Calculations on CaGa2Sb2O7 [R32] with r2SCAN yield a low-frequency dielectric constant of 14.

With r2SCAN, we obtain for Zn(HSO₄)₂ [P2₁/c, monoclinic] a low-frequency dielectric constant of 6.

With r2SCAN and r2SCAN+rVV10, we obtain for CaMg₅Bi₄ [P3̄m1, trigonal] a low-frequency dielectric constant of 23.

With r2SCAN, we obtain for YNbO4 [P2/c] a low-frequency dielectric constant of 17.

With r2SCAN, we obtain for LiAsF₆ [R3̄, rhombohedral] a low-frequency dielectric constant of 5.

Calculations on ordered Ga₀.₂₅Al₀.₇₅N [Cm, monoclinic] with r2SCAN yield a low-frequency dielectric constant of 9.

Calculations on KLaSiSe4 [P21] with r2SCAN and r2SCAN+rVV10 yield a low-frequency dielectric constant of 11.

With r2SCAN, we obtain for Al₂MoO₆ [P4₂/mnm, tetragonal] a low-frequency dielectric constant of 25.

Calculations on wurtz-stannite Ag₂CdSnS₄ with r2SCAN and r2SCAN+rVV10 yield a low-frequency dielectric constant of 9.

Calculations on Gd₂O₂Se [P3̄m1, trigonal] with r2SCAN and HSE06 yield a low-frequency dielectric constant of 14.

With r2SCAN+U and HSE06, we obtain for Mn3O2(BO3) [Pbam] a low-frequency dielectric constant of 13.

With r2SCAN+U and HSE06, we obtain for Mn2VO3(PO4) [Cm] a low-frequency dielectric constant of 11.

Calculations on Ca₂LaTaO₆ [Pc, monoclinic] with r2SCAN yield a low-frequency dielectric constant of 28. Measurements on Ca2LaTaO6 (P21/c) find a static permittivity of 23 (ceramic, at microwave frequency).

With r2SCAN, we obtain for La₃UO₆Cl₃ [P6₃/m, hexagonal] a low-frequency dielectric constant of 21.

Calculations on CsVI₃ [P6₃/mmc, hexagonal] with r2SCAN+U+rVV10 and HSE06 yield a low-frequency dielectric constant of 7.

With r2SCAN and r2SCAN+rVV10, we obtain for Cs₃Y₂Br₉ [R3̄c, rhombohedral] a low-frequency dielectric constant of 7.